DFT (PBE) run on Tl3Mg (space group P63/mmc), +3% uniaxial deformation along [11-20], cell otherwise fixed (remark: doubtful: the cell isn't fully relaxed) finished: electronic DOS in a window of about ±0.2 eV centered on the Fermi energy = 0.483 states/eV per atom, strain energy = 3.035 meV atom⁻¹, tension-positive uniaxial stress = 0.969 GPa
DFT (LDA) run on Cr3NiO6 (space group R3), lattice parameters set to Ti3NiO6 values finished: calculated band gap = 0.0 eV
RPBE run on Y2BiP3 (space group P-6m2) (remark: doubtful: it includes the strain energy of another functional's geometry) finished: formation energy per atom = -0.8 eV/atom
DFT (PBEsol) run on rocksalt vanadium monohydride finished: atomic volume = 7 A^3/atom